Calculated properties

We ran PET-OMat-S (machine-learned potential) on Sc<sub>6</sub>As<sub>4</sub>SeS (C2) and found that its bulk modulus B is 85 GPa.